Calculated properties

crystal	system	functional	remark	segregation energy relative to a substitutional site in bulk Mo (negative = favorable segregation) [eV]
W impurity at the bcc-Mo Σ11(113)[1-10] STGB	solute on the roomiest Mo site, 0.99 nm² of boundary per solute atom	r2SCAN	this method missed its lab check	0.19